Computed values

Formula & Case & Theory & Remark & Diffusion barrier of the Cl_CuV_Cu pair along [$\bar{1}$01] [eV] & Diffusion barrier of the Cl_CuV_Cu pair along [1$\bar{2}$1] [eV] \\
\hline
Cl diffusion along the coincidence interface of Cu(111) with N-terminated WC-type TaN(0001) & matched at 4:3 surface cells, rotated by 30°, TaN strained by -0.6% and -0.6% & DFT-PBEsol & the same calculation in r2SCAN missed its lab check; an idealized interface & 0.88 & 0.88 \\